Computed values

vdW-DF-cx gives Co2Mo3Ni in P-6m2, No. 187 (remark: doubtful: it includes the strain energy of another functional's geometry) a ΔH_f of 0.16 eV per atom.
MS1 predicts that K2NaNbSe4 in I-42m has a theoretical band-gap energy of 1.92 eV.
r²SCAN gives GaO6PS in P312, No. 149 an atomic volume of 9.5 Å³ per atom.
GFN1-xTB (tight binding) gives WMoSe4 in Cm (at 2 GPa) (remark: doubtful: it relaxed to a cell whose proportions differ from the given one's by over 8%) a lowest q = 0 optical phonon frequency ν_opt (minus sign if imaginary) of 88.87 cm⁻¹.
r²SCAN+SOC gives InTi in P4/mmm, No. 123 (on the lattice of TiAl) a theoretical band-gap energy of 0.00 eV.
PBE0 gives AlB2GaP4 in Pm, No. 6 (-0.8% biaxial strain in the (100) plane) a theoretical band-gap energy of 1.78 eV.
HSE06 gives Ba2CoSi in R3m, No. 160 (remark: without LO-TO splitting) a top zone-centre optical mode of 273 cm⁻¹.
r²SCAN+D4 gives CdCs2La2S6Zn in Amm2, No. 38 (remark: doubtful) a harmonic mean of the directional hole effective masses of 0.949 m₀.